Simulation summary

Mo self-diffusion along the Σ17 (530)[001] symmetric tilt grain boundary in bcc Mo; r²SCAN (remark: this method missed its lab check); Mo monovacancy formation energy: 1.38 eV; molybdenum self-interstitial formation energy: 1.52 eV